Calculated properties

Within r2SCAN meta-GGA, Y2ZrSi2 (P4/mbm) is found to have a density ρ of 4.83 g/cm^3, an energy relative to the most stable decomposition products of 83 meV per atom, a cohesive energy (E_coh) of 5.43 eV atom⁻¹ and a D(EF) of 0.49 per eV per atom.
Within r2SCAN meta-GGA, La4IrCu2Si3HCl (P3m1) is found to have a density ρ of 6.49 g/cm^3, an energy relative to the most stable decomposition products of 20 meV per atom, a cohesive energy (E_coh) of 5.03 eV atom⁻¹ and a D(EF) of 0.38 per eV per atom.
Within r2SCAN meta-GGA, Li32Hf16AsN31 (P3m1) is found to have a density ρ of 7.34 g/cm^3, an energy relative to the most stable decomposition products of 50 meV per atom and a cohesive energy (E_coh) of 5.11 eV atom⁻¹.
Within r2SCAN meta-GGA, Ir6BeGa4Al (C2/m) is found to have a density ρ of 15.30 g/cm^3, an energy relative to the most stable decomposition products of 4 meV per atom, a cohesive energy (E_coh) of 5.70 eV atom⁻¹ and a D(EF) of 0.11 per eV per atom.
Within r2SCAN meta-GGA, K2Mg2Te3 (Cmme) is found to have a density ρ of 3.21 g/cm^3, an energy relative to the most stable decomposition products of 82 meV per atom and a cohesive energy (E_coh) of 2.82 eV atom⁻¹.
Mn8Sb16O33 (P1) was studied in r2SCAN+U, where its density ρ equals 5.32 g/cm^3 and its energy relative to the most stable decomposition products equals 29 meV per atom.
Zr2CI2 (P-3m1) was studied in r2SCAN+rVV10, where its density ρ equals 6.49 g/cm^3, its energy relative to the most stable decomposition products equals -1 meV per atom, its cohesive energy (E_coh) equals 5.59 eV atom⁻¹ and its D(EF) equals 0.15 per eV per atom.
Ga(OH)2F (Cc) was studied in r2SCAN meta-GGA, where its density ρ equals 4.02 g/cm^3, its energy relative to the most stable decomposition products equals 28 meV per atom and its cohesive energy (E_coh) equals 4.09 eV atom⁻¹.